DFT results

## WNiB (311̄) surface [C2/m, #12], NSP calculation
DFT-r2SCAN results
electron work function: 5.11 eV

## FeCoAl₂ (112) surface [I4/mmm, #139]
DFT-r2SCAN results
electron work function: 4.57 eV

## Ba2Pt [R-3m], (0001) surface
r2SCAN+rVV10 results
electron work function: 2.62 eV

## Pt₁₁Ge₆ (031) surface [C222, #21]
DFT-r2SCAN results
electron work function: 5.08 eV

## La₂NiCu₂ (113̄) surface [C2/m, #12], NSP calculation
DFT-r2SCAN results
electron work function: 3.00 eV

## Nb₃Ir (321) surface [Pm3̄n, #223]
DFT-r2SCAN results
electron work function: 3.86 eV

## HfTi3Ru4 [Im-3m], (100) surface
DFT-r2SCAN results
electron work function: 3.23 eV

## Mg₃Co₂ (210) surface [P4₁32, #213]
DFT-r2SCAN results
electron work function: 3.43 eV

## Li₂Pd₂Be (0001) surface [R3̄m, #166]
DFT-r2SCAN results
electron work function: 2.52 eV

## Sc₃Ta₂S₁₀ (001) surface [C2/m, #12]
r2SCAN+D4 results
electron work function: 6.72 eV

## Li₂MgNi₂ (0001) surface [R3̄m, #166], NSP calculation
DFT-PBEsol results
electron work function: 3.21 eV

## MnPtSi (101) surface [Pnma, #62]
DFT-r2SCAN results
electron work function: 4.26 eV

## Os₂As₃Se (110) surface [C2/m, #12]
r2SCAN+rVV10 results
electron work function: 5.18 eV

## Ta₃Ir₁₂Ge₂ (001) surface [P2₁/m, #11]
DFT-r2SCAN results
electron work function: 4.91 eV

## Ta₃Re₂C (310) surface [P4₁32, #213]
DFT-r2SCAN results
electron work function: 4.41 eV

## V₂WRe₄Al (116) surface [I4/mmm, #139]
DFT-r2SCAN results
electron work function: 4.62 eV

## Ti₃N (202̄1) surface [P6₃22, #182]
DFT-r2SCAN results
electron work function: 3.13 eV

## TaNb₄S₄ (310) surface [I4/m, #87]
DFT-PBEsol results
electron work function: 3.76 eV

## Cu2Al [P6122], (11-22) surface
DFT-r2SCAN results
electron work function: 4.68 eV

## Ru2AlGe [Fm-3m], (210) surface
DFT-r2SCAN results
electron work function: 4.54 eV

## VTc₂Sb (210) surface [Fm3̄m, #225]
r2SCAN+rVV10 results
electron work function: 4.40 eV

## ZrVIr [Amm2], (010) surface
DFT-r2SCAN results
electron work function: 3.98 eV

## InBi (110) surface [F4̄3m, #216]
r2SCAN+rVV10 results
electron work function: 4.26 eV

## Ir5Ge3 [I4/mcm], (101) surface
DFT-r2SCAN results
electron work function: 4.93 eV

## TaNb (113) surface [P4/nmm, #129]
DFT-r2SCAN results
electron work function: 3.78 eV

## Ta₂N₃ (011) surface [Cmcm, #63]
DFT-r2SCAN results
electron work function: 4.44 eV

## La3Al2O7 [I4/mmm], (103) surface
DFT-r2SCAN results
electron work function: 2.08 eV

## NiPd5 [Cmmm], (010) surface
DFT-r2SCAN results
electron work function: 4.96 eV

## IrPt₃Sb₄ (101̄0) surface [P3̄m1, #164]
DFT-r2SCAN results
electron work function: 4.65 eV

## Rh₅Cu (102) surface [P4/mmm, #123]
DFT-r2SCAN results
electron work function: 4.97 eV

## HfV2Ga4 [I4/mmm], (001) surface
DFT-r2SCAN results
electron work function: 3.83 eV

## CuBe (110) surface [Pm3̄m, #221]
DFT-r2SCAN results
electron work function: 5.13 eV